Simulation summary

## Al₂NP (R3m), -3% uniaxial strain along [1-100]
GGA-PBEsol results
E_strain: 5.654 meV per atom
uniaxial stress σ (positive in tension): -4.137 GPa

## TeSe (P3₂21), -0.8% biaxial strain in the (0001) plane
PET-OMat-S+D3(BJ) (machine-learned potential) results
E_strain: 0.329 meV per atom
average in-plane stress (tensile positive): -0.237 GPa

## CuPt-ordered InGaSb₂, +1.2% uniaxial strain along [0001]
GGA-PBE results
E_strain: 1.022 meV per atom
uniaxial stress σ (positive in tension): 0.867 GPa

## LaYAl₂O₆ (I4̄2m), +1% uniaxial strain along [001]
GGA-PBEsol results
E_strain: 0.898 meV per atom
uniaxial stress σ (positive in tension): 2.916 GPa

## KNaAl₂Te₄ (I422), -1.5% uniaxial strain along [001]
r²SCAN results
E_strain: 1.494 meV per atom
uniaxial stress σ (positive in tension): -1.024 GPa

## alpha-Si3N4 (P31c), -0.8% uniaxial strain along [11-20]
GFN1-xTB (tight binding) results
E_strain: 0.553 meV per atom
uniaxial stress σ (positive in tension): -1.927 GPa

## W₃MoB₈ (P3m1), +0.8% uniaxial strain along [0001]
MACE-MPA-0 (machine-learned potential) results
E_strain: 0.898 meV per atom
uniaxial stress σ (positive in tension): 3.849 GPa

## Sc₄AlInN₆ (C2/m), -0.5% uniaxial strain along [010]
GGA-PBEsol results
E_strain: 0.345 meV per atom
uniaxial stress σ (positive in tension): -1.833 GPa

## CdTeMoO₆, 2D slab, +1% biaxial strain in its plane
DFT-LDA results
E_strain: 1.332 meV per atom
average in-plane stress σ_2D (+ tensile, − compressive): 1.664 N/m

## Nb₃AsP₂ (C2), +2.4% biaxial strain in the (100) plane
r²SCAN results
E_strain: 19.89 meV per atom
average in-plane stress (tensile positive): 7.857 GPa

## Ca₃AsPO₈ (R3m), +3% uniaxial strain along [11-20]
GGA-PBEsol results
E_strain: 2.677 meV per atom
uniaxial stress σ (positive in tension): 2.825 GPa

## Ti₂SiGe (Pmmm), -1% uniaxial strain along [001]
MACE-MPA-0 (machine-learned potential) results
E_strain: 0.372 meV per atom
uniaxial stress σ (positive in tension): -0.752 GPa

## Fe₃Ni₂ (P4/mmm), +1% biaxial strain in the (001) plane
EAM (force field) results
remark: doubtful: it relaxed to a cell whose proportions differ from the given one's by over 8%
E_strain: 0.540 meV per atom
average in-plane stress (tensile positive): 0.806 GPa

## Mg₂SnGeO₆ (Cm), -1.5% biaxial strain in the (100) plane
PET-OMat-S (machine-learned potential) results
E_strain: 3.405 meV per atom
average in-plane stress (tensile positive): -3.068 GPa

## NbW₂MoS₈ (P3m1), +1.6% biaxial strain in the (0001) plane, other dimensions held
PBE+D3(BJ) results
E_strain: 7.381 meV per atom
average in-plane stress (tensile positive): 4.293 GPa

## Sn₂PbSi (Pmm2), -1.5% biaxial strain in the (001) plane
GGA-PBE results
E_strain: 2.829 meV per atom
average in-plane stress (tensile positive): -0.912 GPa